Q: What does HSE06 give for B6Hf2Nb (P6/mmm, #191)?
A: The heat of formation is -1.01 eV/atom.